DFT results

| formula | space group | system | functional | remark | result | measured |
|---|---|---|---|---|---|---|
| zincblende GaAs | F-43m, #216 | Ga-site K | G0W0@r²SCAN + r²SCAN relaxation energies | spin-orbit coupling matters here, and is left out; not converged with the cell's size; not checked against measurements | double acceptor level (−/2−) above Ev 0.84 eV | - |
| Dy2O3 | Ia-3 | P on Dy's site, on the 8a site with 6 O neighbours at a mean 2.28 Å | r²SCAN with HSE06 band edges | the host's gap may be too narrow; 4f levels left out | transition level (2+/0) above Ev 3.24 eV; transition level (2+/0) below Ec 2.21 eV | - |
| Zn_Sn in free-standing monolayer 1T-SnS2 | - | - | dielectric-dependent range-separated hybrid r²SCAN | the same atoms are lower as another defect; an unsure charge correction; such values missed their lab check | transition level (2+/0) above Ev 1.03 eV; transition level (2+/0) below Ec 2.55 eV; charge-state transition energy E(+2/0) on the absolute vacuum scale -7.00 eV | - |
| Ti adatom defect in free-standing monolayer MoTe2 (2H phase) | - | - | dielectric-dependent range-separated hybrid r²SCAN | the same atoms are lower as another defect; such values missed their lab check | double donor level (2+/+) above Ev 0.22 eV; double donor level (2+/+) below Ec 1.68 eV; charge-state transition energy E(+2/+1) on the absolute vacuum scale -5.18 eV; donor level (+/0) above Ev 1.13 eV; donor level (+/0) below Ec 0.77 eV; charge-state transition energy E(+1/0) on the absolute vacuum scale -4.27 eV | - |
| an adatom of Al on free-standing monolayer InSe | - | - | HSE | a shallow level, mostly set by the cell's size; depends on the cell's size; the same atoms are lower as another defect; such values missed their lab check | donor level (+/0) above Ev 1.90 eV; donor level (+/0) below Ec 0.37 eV; charge-state transition energy E(+1/0) on the absolute vacuum scale -4.54 eV | - |
| wurtzite GaN | - | Ga-site Cu, lowest-energy structure taken separately for each charge | DD-r²SCAN | not checked against measurements | acceptor level (0/−) above Ev 1.32 eV; linear pressure coefficient of ε(0/-1) − E_VBM 9 meV/GPa; pressure coefficient of the depth of the (0/-1) charge transition level below the conduction band edge 29 meV/GPa | - |
| monoclinic ZrO2 | - | Zr-site Cu | r²SCAN with HSE06 band edges | less sure for a partly filled d or f shell; the carriers may be the host's own; a charge may not be stable; the host's gap may be too narrow; this method missed its lab check | triple donor level (3+/2+) above Ev 0.33 eV; triple donor level (3+/2+) below Ec 4.88 eV | - |
| m-HfO2 | - | O-site As, on O bonded to 3 Hf at 2.08 Å on average, magnetization 0 μB per cell at charge +5 and 1 μB per cell at charge +4, not the lowest-energy form at charge +4 | r²SCAN | it has rearranged away from the named sites; one charge is never the lowest (negative U); this method missed its lab check | transition level (5+/4+) above Ev 1.82 eV; transition level (5+/4+) below Ec 2.77 eV | - |
| wurtzite AlN | - | Al-site Fe, lowest-energy structure taken separately for each charge | DD-r²SCAN | not checked against measurements | acceptor level (0/−) above Ev 3.99 eV; linear pressure coefficient of ε(0/-1) − E_VBM 15 meV/GPa; pressure coefficient of the depth of the (0/-1) charge transition level below the conduction band edge 28 meV/GPa | AlN (P63mc): defect level above the valence band = 3 eV (for Fe, acceptor, (-/0), Al site, photoluminescence excitation spectroscopy) |
| sphalerite-type CdTe | - | Cd-site Pt | HSE | spin-orbit coupling matters here, and is left out; less sure for a partly filled d or f shell | donor level (+/0) above Ev 0.13 eV; donor level (+/0) below Ec 1.44 eV; acceptor level (0/−) above Ev 0.99 eV; acceptor level (0/−) below Ec 0.59 eV | - |
| Sn on Hf's site in free-standing monolayer 1T-HfS2 | - | - | r²SCAN+rVV10+SOC | such values missed their lab check | transition level (2+/0) above Ev -0.78 eV; transition level (2+/0) below Ec 2.34 eV; charge-state transition energy E(+2/0) on the absolute vacuum scale -7.42 eV; acceptor level (0/−) above Ev 1.42 eV; acceptor level (0/−) below Ec 0.14 eV; charge-state transition energy E(0/-1) on the absolute vacuum scale -5.22 eV | - |
| substrate-free 1L 2H-WSe2 containing an intralayer Mo interstitial | - | - | HSE | such values missed their lab check | double donor level (2+/+) above Ev -0.19 eV; double donor level (2+/+) below Ec 2.27 eV; charge-state transition energy E(+2/+1) on the absolute vacuum scale -5.67 eV | - |
| wurtzite ZnO | P63mc, #186 | vacancy–H complex (Vac_O–H_i), total spin moment of 1 μB in the +2 charge state and 0 μB in the +1 charge state, with a metastable structure in the +1 charge state | DD-r²SCAN | one charge is never the lowest (negative U); the pair isn't bound at some charges | double donor level (2+/+) above Ev 1.41 eV; double donor level (2+/+) below Ec 1.94 eV | - |
| cubic AlSb | F-43m, #216 | B at an interstitial site | DD-RSH-CAM | a lower state may be missing; the guest may have taken a host atom's site; spin-orbit coupling matters here, and is left out; this method missed its lab check | transition level (+/−) above Ev 1.00 eV; transition level (+/−) below Ec 0.80 eV | - |
| tetragonal PbTiO3 | P4mm | interstitial Cu | DD-RSH-CAM | a lower state may be missing; less sure for a partly filled d or f shell; this method missed its lab check | double donor level (2+/+) above Ev 2.79 eV; double donor level (2+/+) below Ec 1.09 eV | - |
| 4H-SiC | P63mc | F on C's site next to interstitial F, in its lowest form at each charge | HSE | not checked against measurements | double donor level (2+/+) above Ev 2.18 eV; linear pressure coefficient of ε(+2/+1) − E_VBM 5 meV/GPa; pressure coefficient of the depth of the (+2/+1) charge transition level below the conduction band edge -2 meV/GPa | - |